Simulation summary

Compound & Method & Remark & Effective work function (EWF) [eV] \\
\hline
Al3Ir on amorphous HfSiO4 & r2SCAN & a learned potential made the glass; this method failed a lab check: effective work function on HfO₂ & 3.926 \\
largely disordered Al$_{3}$Ir gate on amorphous Al$_{2}$O$_{3}$, interfacial oxygen 7 nm⁻² & r2SCAN & a learned potential made the glass; this method failed its lab check & 3.550 \\